Simulation summary

Crystal; Space group; Theory; E_coh (DMC) [eV atom⁻¹]; measured
O6ScY3; Ia-3; diffusion Monte Carlo on cohesion (with LDA's fixed nodes); 7.201; -
antifluorite K2S; -; diffusion Monte Carlo on cohesion (with LDA's fixed nodes); 2.86; cohesive energy 2.89 eV per atom (heats of formation)
α-quartz O2Si; -; diffusion Monte Carlo on cohesion (with LDA's fixed nodes); 6.56; cohesive energy 1859 kJ/mol (α-quartz, 298 K, enthalpy of atomisation from thermochemical data)
vacancy-ordered double perovskite Cl6Rb2Te; -; diffusion Monte Carlo on cohesion (with LDA's fixed nodes); 2.75; -
SiSeS; C2/m; diffusion Monte Carlo on cohesion (with LDA's fixed nodes); 4.02; -
double perovskite CaO6Sr2Te; -; diffusion Monte Carlo on cohesion (with LDA's fixed nodes); 4.92; -
ordered BeSiAs0.5P1.5; C2; diffusion Monte Carlo on cohesion (with LDA's fixed nodes); 4.04; -
MgP4; P2_1/c; diffusion Monte Carlo on cohesion (with LDA's fixed nodes); 3.39; -
β-O3Te; -; diffusion Monte Carlo on cohesion (with LDA's fixed nodes); 3.26; -
FO3Rb7; Cmcm; diffusion Monte Carlo on cohesion (with LDA's fixed nodes); 2.74; -
bloedite (Na2Mg(SO4)2·4H2O); -; diffusion Monte Carlo on cohesion (with LDA's fixed nodes); 4.03; -
ClF8OSb; Pna2_1; diffusion Monte Carlo on cohesion (with LDA's fixed nodes); 2.79; -
NaSi2N3; Cmc21; diffusion Monte Carlo on cohesion (with LDA's fixed nodes); 5.39; -
BBeLiO3; P-1; diffusion Monte Carlo on cohesion (with LDA's fixed nodes); 5.98; -
CsO2Sb; C2/c; diffusion Monte Carlo on cohesion (with LDA's fixed nodes); 3.89; -
Al2N4Sr3; Pnna; diffusion Monte Carlo on cohesion (with LDA's fixed nodes); 4.68; -